Calculated properties

- La<sub>6</sub>Ir<sub>2</sub>PtNi (R3), neutral interstitial hydrogen (H<sub>i</sub>), 30-atom cell, chemical potentials of the pure elements: DFT-HSE06 (remark: doubtful: it includes the strain energy of another functional's geometry) E<sub>f</sub> -0.56 eV
- K<sub>2</sub>NaI<sub>3</sub> (Immm), neutral sodium monovacancy (V<sub>Na</sub>), 30-atom cell, chemical potentials of the pure elements: SevenNet-l3i5 (machine-learned potential) E<sub>f</sub> 1.86 eV
- Y8S7 (I4/mmm), neutral Y vacancy (site 1 of 3), 30-atom cell, S-rich: vdW-DF2 (remark: doubtful) E<sub>f</sub> -3.29 eV
- Ca<sub>2</sub>Ag (Pnma), neutral calcium self-interstitial (Ca<sub>i</sub>), Ca-rich environment, 24 atoms per supercell: DFT-r2SCAN E<sub>f</sub> 1.58 eV
- ordered Hf<sub>0.625</sub>Ti<sub>0.375</sub>C (P1), neutral titanium monovacancy (V<sub>Ti</sub>) (site 1 of 3), 48-atom cell, chemical potentials of the pure elements: DFT-r2SCAN E<sub>f</sub> 9.63 eV
- Si<sub>2</sub>CGe (Cmm2), neutral carbon monovacancy (V<sub>C</sub>) (site 2 of 2), 32-atom cell, chemical potentials of the pure elements: optB88-vdW (remark: doubtful: it includes the strain energy of another functional's geometry) E<sub>f</sub> 1.61 eV
- TaW<sub>3</sub>MoN<sub>5</sub> (P3m1), neutral antisite molybdenum on the tungsten sublattice (Mo<sub>W</sub>) (site 1 of 3), 40-atom cell, chemical potentials of the pure elements: r2SCAN+D3(BJ)-ATM E<sub>f</sub> -0.51 eV
- ordered LiCdP<sub>0.5</sub>Sb<sub>0.5</sub> (R3m), neutral lithium monovacancy (V<sub>Li</sub>) (4-fold site), 24-atom cell, chemical potentials of the pure elements: PET-OMat-S (machine-learned potential) E<sub>f</sub> 1.34 eV
- MgHf<sub>3</sub>Pd<sub>4</sub> (P4/mmm), neutral interstitial nitrogen (N<sub>i</sub>), 32-atom cell, chemical potentials of the pure elements: r2SCAN+rVV10 (remark: doubtful: it includes the strain energy of another functional's geometry) E<sub>f</sub> -2.10 eV
- scandium(III) selenide (C2/c), neutral selenium self-interstitial (Se<sub>i</sub>), Se-rich environment, 30 atoms per supercell: AM05 (remark: doubtful: it includes the strain energy of another functional's geometry) E<sub>f</sub> 0.94 eV
- Ti<sub>3</sub>Nb<sub>2</sub>Al<sub>2</sub>C<sub>3</sub> (R3m), neutral carbon monovacancy (V<sub>C</sub>) (site 2 of 3), 40-atom cell, chemical potentials of the pure elements: DFT-HSE06 (remark: doubtful: it includes the strain energy of another functional's geometry) E<sub>f</sub> 2.63 eV
- Mg<sub>2</sub>Pb<sub>5</sub>S<sub>5</sub>Se<sub>2</sub> (Cm), neutral selenium monovacancy (V<sub>Se</sub>) (next to 6 Mg), 42-atom cell, chemical potentials of the pure elements: DFT-r2SCAN (remark: doubtful) E<sub>f</sub> 3.39 eV
- ordered Zr<sub>0.25</sub>Ti<sub>0.75</sub>PtSi (Pm), neutral platinum monovacancy (V<sub>Pt</sub>) (site 3 of 4), 24-atom cell, chemical potentials of the pure elements: PET-MAD-S 1.6 (machine-learned potential) E<sub>f</sub> 2.99 eV
- CaCu<sub>3</sub>S<sub>3</sub> (R-3), neutral antisite copper on the sulfur sublattice (Cu<sub>S</sub>), 28-atom cell, chemical potentials of the pure elements: r2SCAN+rVV10 (remark: doubtful: it includes the strain energy of another functional's geometry) E<sub>f</sub> 3.22 eV
- Cu<sub>4</sub>GaGe (C2/m), neutral antisite gallium on the copper sublattice (Ga<sub>Cu</sub>) (next to 7 Cu, 4 Ga and 1 Ge), 24-atom cell, chemical potentials of the pure elements: MACE-MPA-0 (machine-learned potential) E<sub>f</sub> 0.34 eV
- Ca<sub>2</sub>AgZn<sub>2</sub>P<sub>3</sub> (P6<sub>3</sub>/mmc), neutral silver monovacancy (V<sub>Ag</sub>), 48-atom cell, chemical potentials of the pure elements: DFT-PBEsol E<sub>f</sub> 0.20 eV